Simulation summary

Within r2SCAN, cadmium orthosilicate (No. 70) is found to have a formation energy of -2.07 eV atom⁻¹.
L10 PdCd was studied in r2SCAN, where its formation energy equals -0.46 eV atom⁻¹.